First-principles data

- Ta₂CaO₆ in P3̄1m, no. 162: DFT-r2SCAN ω_max(Γ) without LO-TO splitting 760 cm-1
- SnClF in Pnma, no. 62: r2SCAN+rVV10 ω_max(Γ) without LO-TO splitting 359 cm-1, position of the strongest Raman peak between 120 and 400 cm⁻¹ 224 cm-1, differential Raman cross-section per unit volume of the most intense peak between 120 and 400 cm⁻¹ 629.6 10⁻⁹ per cm and steradian, combined scattering efficiency of all Raman peaks from 120 to 400 cm⁻¹ (longitudinal optical phonons omitted) 1053.4 10⁻⁹ per cm and steradian, integrated intensity of the strongest Raman peak between 120 and 400 cm⁻¹ relative to the total above 50 cm⁻¹ (LO modes excluded) 44 %
- InCuSiO₄ in I4̄, no. 82: DFT-r2SCAN ω_max(Γ) without LO-TO splitting 905 cm-1
- KGeBr₂F in P2₁/m, no. 11: r2SCAN+rVV10 ω_max(Γ) without LO-TO splitting 543 cm-1, position of the strongest Raman peak between 120 and 400 cm⁻¹ 183 cm-1, differential Raman cross-section per unit volume of the most intense peak between 120 and 400 cm⁻¹ 306.0 10⁻⁹ per cm and steradian, combined scattering efficiency of all Raman peaks from 120 to 400 cm⁻¹ (longitudinal optical phonons omitted) 387.7 10⁻⁹ per cm and steradian, peak area of the strongest Raman mode in the 120–400 cm⁻¹ region normalized to the area of the entire spectrum 33 %
- MgLi₂Si in P6₃/mmc, no. 194: DFT-r2SCAN ω_max(Γ) without LO-TO splitting 397 cm-1, lowest optical phonon frequency 100 cm-1, r.m.s. frequency √⟨ω²⟩ of the vibrational modes 267 cm-1
- CuScSi in P6̄2m, no. 189: DFT-r2SCAN ω_max(Γ) without LO-TO splitting 383 cm-1, lowest optical phonon frequency 123 cm-1, r.m.s. frequency √⟨ω²⟩ of the vibrational modes 237 cm-1
- ScRu2Si2 in I4/mmm: DFT-r2SCAN ω_max(Γ) without LO-TO splitting 465 cm-1, lowest optical phonon frequency 137 cm-1, r.m.s. frequency √⟨ω²⟩ of the vibrational modes 279 cm-1
- AlTiB₄ in Immm, no. 71: DFT-r2SCAN ω_max(Γ) without LO-TO splitting 972 cm-1, lowest optical phonon frequency 239 cm-1, r.m.s. frequency √⟨ω²⟩ of the vibrational modes 577 cm-1
- PbPdLi₂ in F4̄3m, no. 216: DFT-r2SCAN ω_max(Γ) without LO-TO splitting 347 cm-1, lowest optical phonon frequency 119 cm-1, r.m.s. frequency √⟨ω²⟩ of the vibrational modes 221 cm-1
- KZnSO₄Cl in P4/n, no. 85: DFT-r2SCAN ω_max(Γ) without LO-TO splitting 1178 cm-1, strongest IR peak wavenumber 1097 cm-1, IR intensity ratio I_max/ΣI 55 %, integrated intensity of the strongest infrared band 2205 km/mol per formula unit, total IR intensity per unit volume 29.68 km/mol per Å³
- LuH₆P₃O₆ in R3̄, no. 148: DFT-r2SCAN ω_max(Γ) without LO-TO splitting 2487 cm-1, position of the strongest Raman peak between 700 and 1400 cm⁻¹ 1087 cm-1, differential Raman cross-section per unit volume of the most intense peak between 700 and 1400 cm⁻¹ 81.5 10⁻⁹ per cm and steradian, combined scattering efficiency of all Raman peaks from 700 to 1400 cm⁻¹ (longitudinal optical phonons omitted) 192.5 10⁻⁹ per cm and steradian, peak area of the strongest Raman mode in the 700–1400 cm⁻¹ region normalized to the area of the entire spectrum 14 %
- KIn(SO4)2 in R-3: DFT-r2SCAN ω_max(Γ) without LO-TO splitting 1290 cm-1, position of the strongest Raman peak between 120 and 400 cm⁻¹ 317 cm-1, differential Raman cross-section per unit volume of the most intense peak between 120 and 400 cm⁻¹ 101.0 10⁻⁹ per cm and steradian, combined scattering efficiency of all Raman peaks from 120 to 400 cm⁻¹ (longitudinal optical phonons omitted) 129.6 10⁻⁹ per cm and steradian, peak area of the strongest Raman mode in the 120–400 cm⁻¹ region normalized to the area of the entire spectrum 38 %